compound, symmetry, case, method, remark, result
trigonal K3NaSe2O8, -, -, r2SCAN+rVV10, doubtful, hole effective mass (harmonic mean over directions) 4.497 m₀
(110)-oriented GeAlAsSe surface, "P4/mmm, tetragonal", 10.9 Å film, rVV10, doubtful: it includes the strain energy of another functional's geometry, surface energy 0.39 J/m2